DFT results

MoCl5 on the Mo/Si-terminated (110) surface of tetragonal MoSi2 by RPBE//rev-vdW-DF2 (remark: the same calculation in rev-vdW-DF2 missed its lab check) -> adsorption energy E_ads (negative = bound) -3.82 eV, energy of formation from Mo(s), HCl(g) and H2(g) -4.30 eV